LaSiAl3 in I4mm by OFR2 -> energy of formation -0.40 eV/atom
AgY3O6 in P2/m by rMS-RPBEl -> hole mass (harmonic mean over directions) 2.052 m_e
δ-SnAu, [0001] axis strained uniaxially by +1% by GAM (remark: without LO-TO splitting) -> top optical phonon 116 cm-1
pyrite-type GeN2 in Pa-3, +1% equibiaxial strain in (001) by r2SCAN-L -> volume 8.8 Å³/atom
In3CoBa in Pm-3m by SOGGA -> lowest optical phonon at the zone centre (negative if imaginary) 69.23 cm⁻¹
NbTi2CN2 in Imm2 by r2SCAN -> phonon-limited resistivity at 300 K 22.4 μΩ cm
AlZn2Ba2 in Immm by PET-MAD-S 1.6 (machine-learned potential) -> energy of formation -0.26 eV/atom
Ag2Rb2SeTe in P-6m2 by vdW-DF3-opt2 -> energy of formation -0.66 eV/atom
W2Nb in Cmmm by PBEsol -> electron-phonon coupling constant λ 0.204, electrons' mean free path at 300 K 22.38 nm
Cs2Sr2PBi in P4mm, +3% biaxial strain in the (100) plane by HSE06 -> computed smallest direct gap 1.287 eV
Al3In2P2Sb3 in R3m, under 1 GPa pressure by mBEEF -> volume 27.3 Å³/atom
NiCuIn in Amm2 by HSE06 -> bulk modulus 100 GPa
Al4InP5 in Imm2 by AK13 -> mean electron mass 0.47 m_e
AlNi2Pd in P4/mmm, under 5 GPa pressure by PBEsol -> lowest optical phonon at the zone centre (negative if imaginary) 163.3 cm⁻¹
Li4PdYb in F-43m by r2SCAN -> computed band gap 0.00 eV
T′-lanthanum copper oxide, under biaxial strain of +2% in the (001) plane, other dimensions fixed by PET-OMAD-S (machine-learned potential) -> energy relative to the unstrained cell 11.73 meV/atom, mean in-plane stress, positive in tension 6.191 GPa